Formula  Space group  System  Functional  Remark  Result
MoPt$_{2}$(001)  Immm  12.5 Å film  GGA-PBE  -  ⟨d$_{NN}$⟩ 2.730 Å; film thickness t from the outermost nuclear positions 10.97 Å; minimum distance between any two atoms 2.708 Å
ordered AlAs$_{0.5}$Sb$_{0.5}$  R3m  neutral point defect $\mathrm{Al_{Sb}}$, 28-atom cell, from the pure elements  revPBE+D3(BJ)  doubtful: it includes the strain energy of another functional's geometry  formation enthalpy 2.75 eV
HfSnO4  I41/amd  (101) surface, 9.7 Å film  PBE0@PBE  -  E$_{vac}$ − E$_{CBM}$ 3.71 eV
BaCaTi2O6  P4/mmm  -  rigid-ion Morse (force field)  -  enthalpy of mixing ΔH$_{mix}$ from the Pm$\bar{3}$m end members BaTiO$_{3}$ and CaTiO$_{3}$ 12.40 meV atom⁻¹
magnesium oxide (MgO)  -  (110) slab, about 8 Å thick, with Ni for the outermost Mg  GGA-PBE  -  calculated band-gap energy 0.00 eV
ScTlSe$_{2}$(11$\bar{2}$0)  R$\bar{3}$m  7.8 Å film  GGA-PBEsol  -  ionization potential 4.80 eV
Cu$_{6}$SeS$_{5}$  P3m1  neutral point defect $\mathrm{V_{Cu}}$ (site 1 of 6), 36-atom cell  GGA-PBE  -  density of states N(E) averaged over approximately E$_{F}$ ± 0.4 eV 0.400 states/eV per atom
Z phase (NbCrN)  -  -  DFT-LDA  -  density of states N(E) averaged over approximately E$_{F}$ ± 0.2 eV 0.384 states/eV per atom
GeSiO4  Cmmm  (010) surface, 15.3 Å film  GGA-PBEsol  -  ionization potential 7.71 eV
Cd2SnO4  Pbam  -  GGA-PBE  -  calculated minimum direct band gap 0.508 eV
silica (SiO$_{2}$)  P6$_{3}$22  neutral point defect $\mathrm{O_{i}}$, 36-atom cell  GGA-PBE  doubtful  max. atomic spin moment m$_{s}$ 1.488 μB
MgFe$_{2}$O$_{3}$  -  (001) slab, about 13 Å thick, with Mn for the outermost Fe  PBE+D2  doubtful  E$_{vac}$ − E$_{F}$ 2.85 eV